isolated Au atom on free-standing monolayer h-BN with a four-atom hole (one N and its 3 neighbours) passivated by one H on each of its 6 rim atoms, activated state for permeation through the membrane | r²SCAN+rVV10 | magnitude of z relative to the sheet midplane: 0.00 angstrom | Au Bader charge: -0.10 e | μ_Au (Hirshfeld): 0.53 μ_B | total spin magnetic moment: 1 μ_B | closest Au–H distance: 2.14 angstrom | closest Au–N distance: 2.54 angstrom
Mg-doped layered hexagonal ZnO (50% of cation sites, layers held flat), zero stress, one Zn24Mg24O48 special quasirandom structure (SQS) | r2SCAN meta-GGA (remark: not checked against measurements) | a-axis lattice parameter: 3.460 angstrom | lattice constant c: 4.297 angstrom
cubic gallium arsenide, V_As center, M_tot = 1 μ_B at q = 0, M_tot = 0 μ_B at q = -1 | r²SCAN + one-dimensional multiphonon theory with HSE06 coupling (remark: one charge is never the lowest (negative U); one vibration describes it poorly; from an extrapolated curve; other routes probably dominate; near or past the s-wave limit, so it only shows fast capture; such values missed their lab check badly, and real capture can be far faster) | hole capture cross section by direct multiphonon emission at 300 K for the defect in charge state -1: 1.2e-13 cm²
gas-phase dissociative ionization e⁻ + Nb(OEt)2 → Nb(OEt)⁺ + OEt + 2 e⁻ | ωB97M-V//ωB97X-D3(BJ) (remark: not checked against measurements; a structure keeps a stray imaginary mode) | thermochemical threshold at 0 K: 11.06 eV
an O vacancy near the interface of Al2O3 on 4H-SiC(0001), 3.4 Å into the amorphous Al2O3 from interface 1, the Si face, (0001), of 4H-SiC against Al2O3, at a site bonded to 3 Al | r2SCAN meta-GGA (remark: one site in one model; a metastable level in HSE06; includes a wider rearrangement of the stack; not converged with the cell's size; the same calculation in HSE06 missed its lab check) | thermodynamic charge-state transition energy (+1/0) measured from the valence band top of 4H-SiC: 0.83 eV
c-silicon, S_Si–V_Si pair, M_tot = 0 μ_B at q = 0, M_tot = 1 μ_B at q = -1 | HSE06 hybrid DFT (remark: the spin is unsure; such values missed their lab check) | E(q = 0, Req of q = -1) − E(q = 0, Req of q = 0): 0.22 eV | Huang–Rhys factor in charge state 0, starting from the geometry of charge state -1: 14 | effective phonon frequency ħΩ for charge state 0 in the 0/-1 configuration coordinate diagram: 16 meV | E(q = -1, Req of q = 0) − E(q = -1, Req of q = -1): 0.18 eV | Huang–Rhys factor in charge state -1, starting from the geometry of charge state 0: 15 | effective phonon frequency ħΩ for charge state -1 in the 0/-1 configuration coordinate diagram: 12 meV
Y3Rh3Ga8 [Immm], r2SCAN-optimized geometry with lattice parameters a < b < c | HSE06 hybrid DFT | Sharvin conductance per unit area through the (001) plane: 0.255 ×10¹⁵ S/m² | Sharvin conductance per unit area through the (100) plane: 0.404 ×10¹⁵ S/m² | Sharvin conductance per unit area through the (010) plane: 0.404 ×10¹⁵ S/m² | Sharvin conductance per unit area through the (110) plane: 0.408 ×10¹⁵ S/m² | Sharvin conductance per unit area through the (101) plane: 0.398 ×10¹⁵ S/m² | Sharvin conductance per unit area through the (011) plane: 0.364 ×10¹⁵ S/m²
Cl on O's site in amorphous In-Ga-Zn oxide (In:Ga:Zn = 1:1:2), mean over sites | DD-PBE0 (remark: a learned potential made the glass; not checked against measurements) | reaction energy ΔE for V_O (charge +2) + ½Cl2 → filled site (charge +1) with EF at the conduction band minimum (negative if favourable): -2.74 eV
neutral complex [Co(C4H4O5)(H2O)3] in water, octahedral, quartet, ligand bound by 1 alcohol OH and 2 carboxyl O, protonated at coordinated alcohol O; ligand, in any protonation state: L-malate | ωB97M-V/SMD//B3LYP-D4 with 12 explicit outer waters | total charge on the outer waters from IAO population analysis: 0.06 e
hexagonal close-packed osmium, (0001) single crystal, in-plane transport perpendicular to [11-20], fully diffuse surface scattering (p = 0) | r²SCAN + a Boltzmann size-effect model | ρ_film (5 nm, 295 K): 12.2 micro-ohm cm | ρ_film (10 nm, 295 K): 10.4 micro-ohm cm | ρ_film (20 nm, 295 K): 9.42 micro-ohm cm
bare, unpassivated (100) TiN, F atom (bonded to N; one of 3 alike) of intact adsorbed NF3, surface coverage 0.86 nm⁻² | r²SCAN ΔSCF on r²SCAN+rVV10 geometries (remark: its lab check passed, but had no case like this; at best metastable, as a reacted form is lower) | F 1s BE (vs. EF, one-point calibration to experiment): 686.86 eV
gas-phase dissociation NFCl2⁻ (in loosely held pieces) → NFCl⁻ (as loosely held pieces) + Cl | ωB97M-V//ωB97X-D3(BJ) (remark: not checked against measurements; a ground state's spin is unsure) | reaction energy for dissociation at 0 K: 2.14 eV
an adlayer of OH on Ir(211), 1.09 nm² cell | RPBE//rev-vdW-DF2 (remark: at best metastable in rev-vdW-DF2) | integral formation energy per adsorbate at 11.0 nm⁻², H2O(g)/H2(g) references: 0.18 eV
gaseous InCl(OH)2, name: chlorodihydroxoindium | binary-encounter-Bethe (BEB) theory on Hartree-Fock orbitals with an ωB97M-V threshold (remark: not checked against measurements) | electron-impact ionization rate constant (Maxwellian EEDF, Te = 2 eV): 1.1e-16 m³/s | electron-impact ionization rate constant (Maxwellian EEDF, Te = 3 eV): 1.2e-15 m³/s | electron-impact ionization rate constant (Maxwellian EEDF, Te = 5 eV): 9.6e-15 m³/s | electron-impact ionization rate constant (Maxwellian EEDF, Te = 10 eV): 5.8e-14 m³/s
gaseous TaHCl, name: chlorohydridotantalum | ωB97M-V//ωB97X-D3(BJ) (remark: a ground state's spin is unsure) | Ta(5d) character of the hole left by vertical ionisation: 88 % | hole-orbital weight outside the occupied free-atom shells (vertical ionization): 5 % | rms radius of the hole orbital for vertical ionization: 1.4 angstrom
oxygen interstitial in melt-quenched amorphous InGaZnO4 (3 K/ps), mean over sites, Fermi level at the conduction band minimum, against ½O2 | DD-PBE0 (remark: a learned potential made the glass; not checked against measurements, and a related check on crystals missed) | energy required to form the defect in charge state 0: 0.98 eV | energy required to form the defect in charge state -2: -1.71 eV
amorphous Al2O3 with 7.2 OH per nm², reaction O-H* + Hf(MeCp)2Me(OMe) → O-Hf(MeCp)2Me* + MeOH (Hf(MeCp)2Me(OMe) = methoxo(methyl)bis(methylcyclopentadienyl)hafnium), 2.22 nm² cell | ωB97M-V//r²SCAN+rVV10 (remark: not checked against measurements; one patch of a glass that a learned potential made; the slab has a lower form) | energy of the adsorbed products relative to the separated reactants: -1.49 eV | reaction energy from the separated reactants to the separated products: -0.92 eV | product desorption energy: 0.57 eV
tetragonal (P42/nmc) ZrO2 with La on 6.25% of the cation sites and compensating vacancies on 1.56% of the O sites, clamped to the polar phase's (111) plane at +3% biaxial strain, in its own lowest orientation, one quasi-random Zr30La2O63 cell | r²SCAN+rVV10 (remark: this method missed its lab check; the tetragonal cell is distorted, and is tetragonal only on average; linear only in small fields) | one third of the trace of the static dielectric tensor at fixed strain: 43.1 | static permittivity normal to the film at fixed strain, with its fourfold axis at about 55° to the film's normal: 24.8 | lowest principal low-frequency permittivity at constant strain, electronic plus ionic: 20.9 | intermediate principal static dielectric constant at constant strain: 29.6 | highest principal component of the static clamped-strain permittivity: 78.9
otherwise H-covered 4H-SiC(000-1) with bilayer steps, reaction C2H5* → H* + C2H4(g) (β-hydride elimination; the group's β H atom goes to the Si atom that bore the alkyl) at two neighbouring atoms of a step's edge (Si-C2H5 and Si-H), 2.62 nm² cell | transition-state theory on RPBE//r²SCAN+rVV10 (remark: not checked against measurements) | log k (base 10, s⁻¹), 1100 °C: 2.4 | log k (base 10, s⁻¹), 1350 °C: 4.2 | log k (base 10, s⁻¹), 1600 °C: 5.4
Cu [Fm-3m], step along [1-10] on the (110) surface, unreconstructed, one layer high, from the vicinal (9 9 -1) surface with terraces 16.1 Å wide | DFT (PBEsol) (remark: the same calculation in r2SCAN+rVV10 missed its lab check; not converged with the slab's thickness or the k-mesh) | step energy per repeat unit along the edge: 4 meV | step energy per unit length: 1.7 meV/Å
amorphous HfO2 surface bearing 6.7 OH groups per nm², reaction O-H* + Hf(MeCp)2Me(OMe) → O-Hf(MeCp)2Me* + MeOH (Hf(MeCp)2Me(OMe) = methoxo(methyl)bis(methylcyclopentadienyl)hafnium) at a full inhibitor layer of acetylacetone (enol) (bound by Hacac + OH* → C5H7O2* + H2O; 3.3 per nm²), lateral cell area: 1.19 nm² | r²SCAN+rVV10 (remark: not checked against measurements; a higher saddle may lie on the way; a lower path may exist; a spectator ligand has slipped on or left its metal; a surface atom is drawn up, over an unknown barrier; an unconfirmed saddle; one patch of a glass that a learned potential made) | transition-state energy relative to the separated reactants: 2.55 eV | ΔE‡ (from the adsorbed state): 3.30 eV | shift of the transition-state energy by the inhibitor, inhibited less uninhibited surface, each at its best site: 3.26 eV
an isolated pair of neutral Ni and Y atoms, lowest electronic state found, the interaction energy over the bare nuclei's repulsion | scalar-relativistic r²SCAN (remark: not checked against measurements) | screening function at r = 2 Å: -0.000348
β-Si3N4(0001) slab terminated by 6.0 NH2 and 6.0 NH per square nanometer of surface, surface N atom (bonded to H and Si, and to Ir of the adsorbate; accepting an H bond from N; 0.2 Å above the adsorbate-free surface's top heavy atom) beside the adsorbed product of the step N-H* + Ir(acac)3 → N-Ir(acac)2* + Hacac, surface coverage 0.67 nm⁻² | r²SCAN ΔSCF on r²SCAN+rVV10 geometries (remark: its lab check passed, but had no case like this; the product may have lower forms) | N 1s binding energy (referenced to the vacuum level of the adsorbate-free surface, calibrated to one measured line): 400.25 eV | binding energy offset of the nitrogen 1s photoemission peak from the substrate's own peak: -0.17 eV | N 1s initial-state shift vs. the substrate line: -0.08 eV | screening component of the substrate-referenced nitrogen 1s binding-energy shift: -0.09 eV
amorphous mixed oxide of indium, gallium and zinc in the atomic proportions 1:1:4, In atom (bonded to 5 O at 2.02 to 2.26 Å), sample 2, generated by quenching, no defect introduced | r2SCAN meta-GGA (remark: such values missed their lab check, which had only other elements; a learned potential made the glass) | ¹¹⁵In C_Q: -163 MHz | EFG asymmetry parameter η: 0.34